Simulation summary

CdNiSe2(11-20) (R3m, rhombohedral) (thickness t = 6.1 Å) was studied in GGA-PBE, where its mean nearest-neighbour (NN) spacing equals 2.383 angstrom, its slab thickness d between the centres of the outermost atoms equals 4.933 angstrom and its shortest interatomic contact equals 2.290 angstrom.